DFT results

crystal & space group & method & color coordinate L* & a* & CIELAB b* & chroma C* \\
\hline
AuNiAs4 & P21/c & DFT-r2SCAN & 81 & 0.00 & -2 & 2 \\
Al5Ta3 & Cmmm & DFT-r2SCAN & 78 & 1 & 5 & 5 \\
Pd9Si2Sb & P4/mmm & DFT-r2SCAN & 84 & -1 & 1 & 1 \\
HfTaCo & Ima2 & DFT-r2SCAN & 81 & 1 & 4 & 4 \\
GaHfAu2 & I4/mmm & DFT-r2SCAN & 82 & -1 & 2 & 2 \\
FeSmSi & P4/nmm & DFT-r2SCAN & 72 & 4 & 2 & 4 \\
Pd2AgAu3In3 & P-62m & DFT-r2SCAN & 82 & 9 & 7 & 12 \\
Pt4Ca3Si2 & C2/m & DFT-r2SCAN & 79 & 0.00 & 8 & 8 \\
Au2Pt2Ca5 & Cmce & DFT-r2SCAN & 78 & -5 & 15 & 16 \\
monoclinic V6C5 & C2/m & DFT-r2SCAN & 78 & 1 & 6 & 7 \\
gamma-Zn11Ni2 & - & DFT-r2SCAN & 85 & 1 & 2 & 3 \\
Pd3Mg4 & R-3 & DFT-r2SCAN & 85 & 5 & 18 & 18 \\
AlPd3Sr2Ge4 & P-4m2 & DFT-r2SCAN & 77 & 1 & 18 & 18 \\
NiSbP & P21/c & DFT-r2SCAN & 82 & -1 & 0.00 & 1 \\
SnRhRuMg & F-43m & DFT-r2SCAN & 75 & -3 & 5 & 6 \\
Ir5Mg3B2 & P4/mbm & DFT-r2SCAN & 71 & 10 & -1 & 10 \\